Formula	Space group	System	Method	Mean radial shift ⟨Δr⟩ of the defect's first neighbours (negative if inward) [Å]	Greatest distance moved by any host atom [Å]
MgRh4In3	I4/mmm	neutral In-on-Mg antisite, 32-atom cell	r2SCAN	0.000	0.050